Calculated properties

intermetallic Co2In2Ga (Immm, #71) | DFT (r2SCAN) | magnetic Curie temperature 230 K | mean-field transition temperature TMF 737 K | θCW 737 K | magnon energy bandwidth 819 meV
Cd2Fr2Te2S (C2/m, #12) | r2SCAN+rVV10 | atomic volume 38.0 Å3/atom
C13H14Br2 (P-1, #2) | r2SCAN+SOC | r2SCAN Eg w/ SOC 4.21 eV
potassium copper sulfide (KCu3S2) (C2/m, #12) | DFT (r2SCAN) | dE_g/dP 34.7 meV/GPa | calculated bandgap volume deformation potential αV -1.70 eV | calculated volume deformation potential of the minimum direct band gap -1.48 eV | bulk modulus 48.9 GPa
intermetallic Mn2Pd6Pt (C2/m, #12) | DFT (r2SCAN) | smallest palladium–palladium separation d_min 2.70 angstrom | shortest Mn–Pd bond length 2.71 angstrom | shortest Mn–Pt bond length 2.74 angstrom
(C6H10N2)Cl2 (P-1) | r2SCAN+SOC | spin-splitting energy ΔE (VB) 0.00 meV | k-linear spin-splitting coefficient of the valence band 0.00 eV Å | conduction-band spin splitting 0.00 meV | spin-splitting strength α in the conduction band 0.00 eV Å
SrBaB2O5 (P2_1/c, #14) | hybrid DFT (HSE06) | calculated smallest direct band-gap energy Eg,dir 6.04 eV | calculated fundamental gap including spin–orbit effects 6.04 eV
yttrium manganese indium telluride (YMnInTe3) (Cmcm, #63) | r2SCAN+rVV10 | EFG tensor eigenvalue Vzz for Y 2.39 ×10²¹ V/m² | Y quadrupolar asymmetry parameter ηQ 0.14 | EFG tensor eigenvalue Vzz for Mn -1.85 ×10²¹ V/m² | Mn quadrupolar asymmetry parameter ηQ 0.35 | absolute value of eQV_zz/h at the manganese nucleus 14.8 MHz | max. NQR freq. (Mn) 4.33 MHz